NiAs-type MoN (space group P63/mmc), (10-10) surface, 5.0 Å film; DFT (PBE) (remark: doubtful: it includes the strain energy of another functional's geometry); surface energy: 0.59 J/m2
hexagonal ordered In0.25Ga0.75N (space group P6_3mc, No. 186), neutral gallium interstitial, pure-element reservoirs, 48-atom supercell; r2SCAN meta-GGA; defect formation energy: 6.94 eV